Simulation summary

- palladium hafnium oxide PdHfO4 in No. 65: r²SCAN V/N 11.6 Å3/atom
- Ir2SiO7 in P2: r2SCAN+rVV10 V/N 11.4 Å3/atom
- Hg2Os2O7 in Fd-3m: r²SCAN formation energy per atom -0.90 eV per atom
- Cu3ScO6 in C2/c: r²SCAN D_calc 5.28 g/cm3, E_coh 4.63 eV per atom
- ZrCo4Rh5 intermetallic in No. 83: r²SCAN V/N 13.6 Å3/atom
- Cu29MgO24(AsO4)4 in No. 2: r²SCAN (remark: the magnetic order is undecided) net magnetization 0.01 μ_B/atom
- potassium phosphide K7P3 in No. 194, spin polarization neglected: r2SCAN+rVV10 D_calc 1.92 g/cm3, E_coh 2.11 eV per atom
- manganese zirconium selenide MnZrSe3 in No. 11: r2SCAN+rVV10 calculated minimum direct energy gap 0.42 eV
- TiW7 in Im-3m, (310) surface: r²SCAN E_surf 3.87 J m⁻²
- hafnium indium bismuth selenide HfInBiSe in No. 164: r2SCAN+rVV10 V/N 25.7 Å3/atom
- FrFe2Cl7 in R-3m: r2SCAN+U V/N 33.6 Å3/atom
- PtGa2SiS6 in No. 2: r2SCAN+rVV10 V/N 21.1 Å3/atom
- sodium molybdenum oxide Na3MoO5 in No. 139: GW (G0W0 from r2SCAN) calculated Eg 5.34 eV
- AuAlTeO6 in No. 10, spin polarization neglected: r²SCAN formation energy per atom -1.37 eV per atom
- DyNiPtO4 in P-1: r2SCAN+U formation energy per atom -1.91 eV per atom
- MoAgSi2 in P21/m: r²SCAN formation energy per atom -0.11 eV per atom
- gadolinium ruthenium boride GdRu3B2 in No. 191: r²SCAN D_calc 10.14 g/cm3, E_hull (compound itself excluded from the hull) 6 meV per atom, E_coh 6.37 eV per atom, N(EF) 0.62 per eV per atom
- indium titanium oxide InTiO3 in No. 147: r2SCAN+U D_calc 5.05 g/cm3, E_hull (compound itself excluded from the hull) 54 meV per atom
- silver vanadium oxide AgV5O13 in No. 12, spin polarization neglected: r2SCAN+U+rVV10 formation energy per atom -2.11 eV per atom
- Zn3TeO6 in C2/c: HSE06 calculated Eg 3.22 eV
- YScO2(O2) in No. 2, spin polarization neglected: r²SCAN formation energy per atom -3.17 eV per atom
- CoZn2In intermetallic in No. 59: r2SCAN+rVV10 G-modulus 46 GPa, tensile modulus 119 GPa
- manganese iron oxide Mn3Fe8O16 in No. 40: r2SCAN+U largest local moment 3.96 Bohr magnetons, energy by which FM order is favored over the best competing order -211 meV per magnetic atom
- zinc indium aluminum nitride Zn3InAlN4 in No. 119: r²SCAN net magnetization 0.00 μ_B/atom
- titanium silicide Ti2Si5 in No. 51: r²SCAN V/N 15.0 Å3/atom
- Mn2AlO5(OH) in Pmn21: HSE06 calculated minimum direct energy gap 2.57 eV
- Zn3CoO4 in P3m1: r2SCAN+U stabilisation energy of spiral magnetic order with respect to the lowest-energy collinear order 2.2 meV per magnetic atom, spin-spiral period length 2π/q 5 angstrom, spin-spiral turn angle between the closest neighbors that turn, measured from collinear alignment 77 °, spin-spiral twist rate q 746 ° per nm
- titanium tungsten carbide Ti24W32C39 in No. 160: r²SCAN G-modulus 146.8 GPa, tensile modulus 379 GPa
- Ta6Mo12Ga5AlB24 in No. 47: r²SCAN bulk modulus K 270 GPa
- iron palladium silicide FePd5Si3 in No. 38: r²SCAN D_calc 8.98 g/cm3, E_hull (compound itself excluded from the hull) 62 meV per atom, E_coh 4.90 eV per atom, N(EF) 0.32 per eV per atom
- gallium tin oxide GaSnO2 in No. 12: r2SCAN+rVV10 D_calc 6.14 g/cm3, E_hull (compound itself excluded from the hull) 52 meV per atom, E_coh 4.71 eV per atom, N(EF) 0.09 per eV per atom
- cobalt gallium oxide CoGa2O5 in No. 12: r2SCAN+U formation energy per atom -1.68 eV per atom